{"formula": "CN2OSe2", "sg": "P212121", "case": "at 2 GPa", "xc": "rev-vdW-DF2", "conduction-band effective mass [m_e]": 1.08}
{"formula": "XeC2O4F2", "sg": "C2/m", "xc": "HSE12", "conduction-band effective mass [m_e]": 2.20}
{"formula": "trigonal CdHfN2", "sg": "P3m1", "xc": "vdW-DF-C09", "conduction-band effective mass [m_e]": 0.20}
{"formula": "MgHfO3", "sg": "P4mm", "xc": "PBEsol", "conduction-band effective mass [m_e]": 0.39}
{"formula": "tetragonal Ag2MgSiO4", "sg": "I-4", "case": "at 6 GPa", "xc": "PBEsol", "conduction-band effective mass [m_e]": 0.36}
{"formula": "AlGaSe2", "sg": "Cm", "xc": "r²SCAN+D3(BJ)", "remark": "doubtful", "conduction-band effective mass [m_e]": 0.44}
{"formula": "trigonal Pb3Hg2Zn3S8", "sg": "P3m1", "xc": "r²SCAN", "conduction-band effective mass [m_e]": 0.68}
{"formula": "monoclinic CaP4", "sg": "P21/c", "xc": "HSEsol", "conduction-band effective mass [m_e]": 0.72}
{"formula": "KCN", "sg": "R3m", "case": "at 20 GPa", "xc": "PBEsol", "conduction-band effective mass [m_e]": 0.62}
{"formula": "Pb2CdS2Se", "sg": "Imm2", "xc": "r²SCAN", "remark": "doubtful", "conduction-band effective mass [m_e]": 0.19}
{"formula": "tetragonal Ag2AlGaSe4", "sg": "I-4", "xc": "r²SCAN", "conduction-band effective mass [m_e]": 0.13}
{"formula": "cubic Sr2CuSb", "sg": "Fm-3m", "xc": "HSE06", "conduction-band effective mass [m_e]": 0.18}
{"formula": "monoclinic Ag2ZnSiSe2Te2", "sg": "C2", "xc": "PBEsol", "remark": "doubtful: the gap is so narrow that the bands may be inverted", "conduction-band effective mass [m_e]": 0.06}
{"formula": "tetragonal Pb2SnHf3O9", "sg": "P4/mmm", "xc": "r²SCAN", "remark": "doubtful", "conduction-band effective mass [m_e]": 0.28}
{"formula": "orthorhombic Y4S3O4", "sg": "Amm2", "xc": "r²SCAN", "conduction-band effective mass [m_e]": 0.37}
{"formula": "Rb2LiCrH6", "sg": "P-3m1", "xc": "MS2", "conduction-band effective mass [m_e]": 1.23}
{"formula": "rhombohedral MgCN2", "sg": "R-3m", "case": "-3% uniaxial strain along [0001]", "xc": "HSE06", "remark": "doubtful", "conduction-band effective mass [m_e]": 0.57}
{"formula": "Ca2GeSb2", "sg": "Cmc21", "xc": "r²SCAN", "remark": "doubtful", "conduction-band effective mass [m_e]": 0.32}
{"formula": "monoclinic Cs4BiPO5", "sg": "Cm", "xc": "r²SCAN", "conduction-band effective mass [m_e]": 0.95}
{"formula": "Mg2ZnBN3", "sg": "P63/mmc", "case": "-0.75% biaxial strain in the (0001) plane", "xc": "GLLB-SC", "conduction-band effective mass [m_e]": 0.26}
{"formula": "C4H5N3O5", "sg": "P-1", "case": "-3.6% biaxial strain in the (001) plane", "xc": "r²SCAN+D3(BJ)", "remark": "doubtful", "conduction-band effective mass [m_e]": 5.29}
{"formula": "rhombohedral WCl6", "sg": "R-3", "xc": "r²SCAN+rVV10", "remark": "doubtful", "conduction-band effective mass [m_e]": 1.03}
{"formula": "CsRbPtH4", "sg": "I-4m2", "xc": "r²SCAN", "conduction-band effective mass [m_e]": 0.62}
{"formula": "ScAgCr2O8", "sg": "I-4m2", "case": "at 8 GPa", "xc": "HSE06", "conduction-band effective mass [m_e]": 1.20}